Calculated properties

[HSE06 on r²SCAN+rVV10 geometries] titanium-doped Hf0.25Zr0.75O2 in the polar Pca2_1 phase, Ti on 3.12% of cation sites, stress-free cell, one SQS of composition Zr24Hf7TiO64, uniform +P to -P reversal, polar ↔ spacer layers (remark: not checked against measurements; may be too low, as this method's own top may lie elsewhere; another path to the same state is lower): ferroelectric switching energy barrier = 40.6 meV per formula unit
[HSE06 on r²SCAN+rVV10 geometries] polar orthorhombic (Pca21) HfO2 with Nd on 6.25% of the cation sites and compensating vacancies on 1.56% of the O sites, (001) thin film, in-plane biaxial strain 0%, one Hf30Nd2O63 quasirandom supercell, homogeneous ferroelectric switching along the Pbcm path in which O²⁻ penetrates the cation planes (remark: not checked against measurements): ferroelectric switching energy barrier = 182.8 meV per formula unit
[DFT-PBEsol] polar orthorhombic (Pca21) Hf0.25Zr0.75O2 with Ba on 3.12% of the cation sites and compensating vacancies on 1.56% of the O sites, stress-free, one Zr24Hf7BaO63 SQS, most favourable unconstrained ferroelectric reversal path identified in a cell of 32 f.u. (remark: not checked against measurements): ferroelectric switching energy barrier = 49.5 meV per formula unit
[DFT-PBEsol] polar Pca2₁ HfO2 with cation-site Y and anion-site H fractions of 3.12% and 1.56% respectively, zero stress, single Hf31YO63H SQS, homogeneous polarization switching via the tetragonal phase (remark: not checked against measurements): ferroelectric switching energy barrier = 73.6 meV per formula unit, energy offset of the reversed-polarization state from the starting state, without dopant migration = 6.5 meV per formula unit, ½ΔP on switching, c-axis component = 52.4 μC/cm²
[DFT (LDA)] polar orthorhombic (Pca21) ZrO2 with Lu on 6.25% of the cation sites and compensating vacancies on 1.56% of the O sites, (111) epitaxial film, biaxial strain of -2%, alloy modelled by one Zr30Lu2O63 SQS, spatially uniform switching via a tetragonal structure (remark: not checked against measurements; probably an upper bound): ferroelectric switching energy barrier = 19.8 meV per formula unit
[r²SCAN+rVV10] polar orthorhombic (Pca21) Hf0.5Zr0.5O2 with Zn on 3.12% of the cation sites and compensating vacancies on 1.56% of the O sites, (001) film at 0% biaxial strain, one quasi-random Zr16Hf15ZnO63 cell, uniform polarization reversal with the polar and spacer layers swapping roles (remark: not checked against measurements): ferroelectric switching energy barrier = 54.0 meV per formula unit, energy offset of the reversed-polarization state from the starting state, without dopant migration = 16.9 meV per formula unit, ½ΔP on switching, c-axis component = 50.6 μC/cm²
[DFT-PBEsol] layer-ordered wurtzite AlN with dopants filling adjoining basal planes in succession (Mg on 25% and Hf on 25% of all cation sites), stress: 0, cell: Al24Mg12Hf12N48, polarization switching: homogeneous, path: via layered hexagonal (remark: not checked against measurements): ferroelectric switching energy barrier = 38.5 meV per formula unit, energy offset of the reversed-polarization state from the starting state, without dopant migration = 0.0 meV per formula unit, ½ΔP on switching, c-axis component = 117.8 μC/cm²
[DFT (LDA)] polar orthorhombic (Pca21) HfO2 with Eu on 12.5% of the cation sites and compensating vacancies on 3.12% of the O sites, no applied stress, one quasirandom Hf28Eu4O62 supercell, single-domain homogeneous reversal, Pbcm-mediated, O crossing from one side of the cation planes to the other (remark: not checked against measurements): ferroelectric switching energy barrier = 174.0 meV per formula unit, energy offset of the reversed-polarization state from the starting state, without dopant migration = 25.2 meV per formula unit, ½ΔP on switching, c-axis component = 70.1 μC/cm²
[DFT-PBEsol] polar orthorhombic (Pca21) Hf0.5Zr0.5O2 with Be on 3.12% of the cation sites and compensating vacancies on 1.56% of the O sites, (001) film at +2% biaxial strain, one quasi-random Zr16Hf15BeO63 cell, lowest unconstrained path found for polarization reversal in 32 formula units (remark: not checked against measurements; the path passes a structure below both polar states): ferroelectric switching energy barrier = 13.8 meV per formula unit
[DFT-PBEsol] wurtzite AlN:Zr with 6.25% cation-site substitution and 2.08% of cation sites vacant for charge compensation, (0001) film, equibiaxial strain +1%, one SQS realization (Al44Zr3N48), lowest unconstrained path found for polarization switching in 48 f.u. (remark: not checked against measurements): ferroelectric switching energy barrier = 72.7 meV per formula unit
[DFT-r2SCAN] In and La co-doped wurtzite AlN (16.7% and 16.7% of cation sites, respectively), stress-free, one Al32In8La8N48 SQS, most favourable unconstrained ferroelectric reversal path identified in a cell of 48 f.u. (remark: not checked against measurements): ferroelectric switching energy barrier = 39.1 meV per formula unit
[HSE06 on r²SCAN+rVV10 geometries] wurtzite AlN:Hf with 6.25% cation-site substitution and 2.08% of cation sites vacant for charge compensation, uniform switching path through layered-hexagonal, (0001) film, ε_biax = -1%, one quasirandom Al44Hf3N48 cell (remark: not checked against measurements): ferroelectric switching energy barrier = 421.0 meV per formula unit
[HSE06 on r²SCAN+rVV10 geometries] polar orthorhombic (Pca21) HfO2 with Gd on 12.5% of the cation sites, Si on 6.25% of the cation sites and compensating vacancies on 3.12% of the O sites, stress-free, one quasi-random Hf26Gd4Si2O62 cell, uniform polarization reversal with oxygen crossing the cation planes, through Pbcm (remark: not checked against measurements; the polar phase is strongly distorted): ferroelectric switching energy barrier = 218.5 meV per formula unit
[r²SCAN+rVV10] titanium-doped ZrO2 in the polar Pca2_1 phase, Ti on 12.5% of cation sites, (001) epitaxial film, biaxial strain of 0%, alloy modelled by one Zr28Ti4O64 SQS, spatially uniform switching via a tetragonal structure (remark: not checked against measurements): ferroelectric switching energy barrier = 38.3 meV per formula unit, energy offset of the reversed-polarization state from the starting state, without dopant migration = 4.4 meV per formula unit, ½ΔP on switching, c-axis component = 51.3 μC/cm²
[DFT (LDA)] polar orthorhombic (Pca21) HfO2 with La on 12.5% of the cation sites and compensating vacancies on 3.12% of the O sites, with the dopants filling adjacent cation planes in turn, normal to the polar phase's a axis, stress-free, Hf28La4O62 cell, uniform polarization reversal with the polar and spacer layers swapping roles (remark: not checked against measurements): ferroelectric switching energy barrier = 78.8 meV per formula unit, energy offset of the reversed-polarization state from the starting state, without dopant migration = 52.5 meV per formula unit, ½ΔP on switching, c-axis component = 45.0 μC/cm²
[DFT-r2SCAN] polar orthorhombic (Pca21) HfO2 with Si on 3.12% of the cation sites and Sn on 3.12% of the cation sites, stress-free, one quasi-random Hf30SiSnO64 cell, uniform polarization reversal through the tetragonal structure (remark: not checked against measurements; the tetragonal structure is distorted): ferroelectric switching energy barrier = 42.5 meV per formula unit, energy offset of the reversed-polarization state from the starting state, without dopant migration = 5.5 meV per formula unit, ½ΔP on switching, c-axis component = 46.4 μC/cm²
[DFT (LDA)] polar Pca2₁ phase of Hf0.5Zr0.5O2 with 6.25 cat.% Al and 6.25 cat.% Ta, (001) thin film, in-plane biaxial strain 0%, one Hf14Zr14Al2Ta2O64 quasirandom supercell, homogeneous ferroelectric switching along the polar/spacer layer-exchange path (remark: not checked against measurements): ferroelectric switching energy barrier = 52.7 meV per formula unit, energy offset of the reversed-polarization state from the starting state, without dopant migration = 9.4 meV per formula unit, ½ΔP on switching, c-axis component = 52.1 μC/cm²
[DFT (LDA)] wurtzite AlN with Mg on 16.7% of the cation sites and Zr on 16.7% of the cation sites, (0001) film at -3% biaxial strain, one quasi-random Al32Mg8Zr8N48 cell, lowest unconstrained path found for polarization reversal in 48 formula units (remark: not checked against measurements): ferroelectric switching energy barrier = 66.8 meV per formula unit
[HSE06 on r²SCAN+rVV10 geometries] Na and Ga co-doped wurtzite ZnO (4.17% and 4.17% of cation sites, respectively), stress-free, one Zn44Na2Ga2O48 SQS, most favourable unconstrained ferroelectric reversal path identified in a cell of 48 f.u. (remark: not checked against measurements): ferroelectric switching energy barrier = 49.0 meV per formula unit
[DFT-r2SCAN] polar orthorhombic (Pca21) HfO2 with Y on 6.25% of the cation sites and V on 6.25% of the cation sites, stress-free, one quasi-random Hf28Y2V2O64 cell, uniform polarization reversal with the polar and spacer layers swapping roles (remark: not checked against measurements; another path to the same state is lower): ferroelectric switching energy barrier = 28.5 meV per formula unit
[DFT-r2SCAN] w-ZnS:Cd with Cd at 4.17% of cation sites, stress-free, one Zn46Cd2S48 SQS, most favourable unconstrained ferroelectric reversal path identified in a cell of 48 f.u. (remark: not checked against measurements): ferroelectric switching energy barrier = 78.4 meV per formula unit
[DFT-PBEsol] In and La co-doped wurtzite AlN (4.17% and 4.17% of cation sites, respectively), stress-free, single Al44In2La2N48 special quasirandom structure, collective polarization reversal through the hexagonal-BN-like intermediate (remark: not checked against measurements): ferroelectric switching energy barrier = 233.2 meV per formula unit, energy offset of the reversed-polarization state from the starting state, without dopant migration = 1.5 meV per formula unit, ½ΔP on switching, c-axis component = 128.8 μC/cm²
[r²SCAN+rVV10] Zn and Hf co-doped wurtzite AlN (16.7% and 16.7% of cation sites, respectively), (0001) film, equibiaxial strain 0%, one SQS realization (Al32Zn8Hf8N48), lowest unconstrained path found for polarization switching in 48 f.u. (remark: not checked against measurements): ferroelectric switching energy barrier = 74.5 meV per formula unit
[DFT-PBEsol] ferroelectric orthorhombic (Pca2_1) Hf0.5Zr0.5O2 with 3.12% uncompensated oxygen vacancies (per O site), (111) thin film, in-plane biaxial strain 0%, one Hf16Zr16O62 quasirandom supercell, homogeneous ferroelectric switching along the polar/spacer layer-exchange path (remark: not checked against measurements): ferroelectric switching energy barrier = 63.0 meV per formula unit, energy offset of the reversed-polarization state from the starting state, without dopant migration = 14.8 meV per formula unit, ½ΔP on switching, c-axis component = 55.5 μC/cm²